Computed values

crystal, space group, case, method, remark, result
C16H10ZnN4S4, C2, +2% equibiaxial strain in (010), r2SCAN+D3(BJ), -, lattice parameter along the a axis 23.00 Å; lattice parameter b 4.855 Å; c-axis lattice parameter 8.089 Å; volumetric mass density 1.764 g/cc; ⟨d_NN⟩ 1.254 Å; shortest H–neighbor distance in the first coordination shell 1.082 Å
hafnium niobium molybdenum nitride (Hf2Nb3MoN6), Amm2, -3% equibiaxial strain in (001), MS-PBEl, -, DOS within ~0.4 eV of E_F 0.335 states/eV per atom
HfSnSSe3, -, 2D sheet, r²SCAN, -, CBM depth below vacuum 6.1 eV
9R perovskite BaSiO3, -, +1.5% equibiaxial strain in (0001), TM, -, "theoretical direct gap E_g,dir 3.655 eV"
sodium lanthanum selenide (NaLa2Se3), P-3m1, -, SCAN, doubtful: it includes the strain energy of another functional's geometry, ΔH_f -2.1 eV atom⁻¹
sodium gold hafnium telluride (NaAu3HfTe4), P-43m, -, PBEsol, -, reciprocal of the direction-averaged inverse hole effective mass 0.295 m_0
CdSn2S3, I4/mmm, I4mm order, rev-vdW-DF2, -, V/N 23 A^3/atom
Ag2In3Bi, Fmm2, -, HSE06, -, theoretical energy band gap 0.0 eV
Cr-Pt-Au compound CrPt4Au3, I4/mmm, using the CrPt4Cu3 cell parameters, PBEsol, -, DOS within ~0.2 eV of E_F 0.654 states/eV per atom; near-E_F spin polarization 31.52 %; highest spin magnetic moment among all atomic sites 2.301 Bohr magnetons
scandium lithium hafnium selenide (ScLiHfSe4), Imma, -, MACE-MPA-0+D3(BJ) (machine-learned potential), -, B_0 48 GPa
tantalum molybdenum selenide (TaMo4Se10), P1, -, GFN1-xTB (tight binding), -, V/N 19 A^3/atom
cesium scandium iodide (Cs2ScI5), P4/mmm, +0.75% uniaxial deformation along [001], HSE06, -, lattice parameter along the a axis 8.452 Å; c-axis lattice parameter 5.823 Å; volumetric mass density 3.774 g/cc; ⟨d_NN⟩ 3.200 Å; shortest I–neighbor distance in the first coordination shell 2.868 Å; largest I–ligand distance in the first coordination shell 2.911 Å
ordered Co2AlSi1.5Ge0.5, Cm, at a pressure of 5 GPa, r²SCAN, -, DOS within ~0.2 eV of E_F 0.282 states/eV per atom
C4H3Cl2NS, P21/c, -, r2SCAN+D3(BJ), -, min. optical phonon freq. at Γ (imag. as negative) 17.83 1/cm
Hf-Ru-In compound HfRuIn5, P4/mmm, -, HSE06, -, elastic tensor component C33 144.1 GPa; elastic tensor component C44 39.70 GPa; VRH Poisson's ratio 0.327; longitudinal sound velocity v_l (polycrystalline) 3.954 km/s; v_t (polycrystal) 2.007 km/s; Debye temperature from elastic wave velocities 240.9 K
In2BiTe, P4/mmm, -, HISS, -, theoretical energy band gap 0.0 eV